We ran BEEF-vdW on a neutral In-on-Ba antisite in Ba2AuIn4Ge3 in P-4m2 (30-atom cell) and found that its N(E) within ~0.4 eV of EF is 0.395 states/eV per atom.
We ran DFT-PBEsol on a neutral vacancy on the vanadium sublattice (v_V) (site 2 of 2) in V₂WTa₂C₅ in R3m, No. 160 (40 atoms/cell) (remark: doubtful: the cells may differ in a second way, such as a distortion that only some of them made, so their differences needn't come from the stated change) and found that its N(E) within ~0.4 eV of EF is 0.397 states/eV per atom.
When a neutral hydrogen interstitial defect (Hᵢ) in ZrCu₂Sn in P6₃/mmc, No. 194 (32 atoms/cell) is calculated with r²SCAN+SOC, the N(E) within ~0.4 eV of EF is 0.337 states/eV per atom.
We ran rev-vdW-DF2 on neutral antisite molybdenum on the tungsten sublattice (Mo_W) in WMo₃C₄ in Pmn2₁, No. 31 (32 atoms/cell) and found that its N(E) within ~0.4 eV of EF is 0.218 states/eV per atom.
When indium replacing yttrium (In_Y) in Y₂BiO₂ in I4/mmm, No. 139 (1 out of 10) is calculated with WC, the N(E) within ~0.4 eV of EF is 0.141 states/eV per atom.
We ran DFT-r2SCAN on Nb4Pd3Pt9 in Cm and found that its N(E) within ~0.4 eV of EF is 0.541 states/eV per atom and its mixing enthalpy with respect to Pmmn NbPt₃ and Pmmn NbPd₃ is -17.80 meV per atom.
We ran WC on a neutral vacancy on the zirconium sublattice (V_Zr) (site 2 of 3) in Zr₃Ta₂WC₆ in P1, No. 1 (36 atoms/cell) and found that its N(E) within ~0.4 eV of EF is 0.269 states/eV per atom.
We ran DFT-r2SCAN on zinc replacing gold (Zn_Au) in Pd₂AuIn in P4/mmm, No. 123 (1 out of 8) and found that its N(E) within ~0.4 eV of EF is 0.230 states/eV per atom.
When Zn substituting for Al in Ni2Cu3Al3 in P-62m (1 in 9) is calculated with DFT-HSE06, the N(E) within ~0.4 eV of EF is 0.254 states/eV per atom.
When La₄PTe₃ in C2/m, No. 12 is calculated with DFT-HSE06, the N(E) within ~0.4 eV of EF is 0.398 states/eV per atom.
We ran DFT-r2SCAN on Hf₅TiN₆ in P6̄m2, No. 187 and found that its N(E) within ~0.4 eV of EF is 0.243 states/eV per atom.
We ran DFT-HSE06 on iron replacing copper (Fe_Cu) in V₅Cu in C2/m, No. 12 (1 out of 4) and found that its N(E) within ~0.4 eV of EF is 0.746 states/eV per atom.
We ran DFT-PBEsol on Ba2SrInO in P4/mmm and found that its N(E) within ~0.4 eV of EF is 0.644 states/eV per atom.
We ran DFT-r2SCAN on Ti₅C₃P₂ in R3̄m, No. 166 and found that its N(E) within ~0.4 eV of EF is 0.397 states/eV per atom.
When SRO (SrRuO₃) in C222₁, No. 20 is calculated with DFT-PBEsol, the N(E) within ~0.4 eV of EF is 0.603 states/eV per atom.
When neutral antisite silver on the indium sublattice (Ag_In) (10-fold site) in SrAg₄In₈ in C2/m, No. 12 (26 atoms/cell) is calculated with DFT-PBEsol, the N(E) within ~0.4 eV of EF is 0.319 states/eV per atom.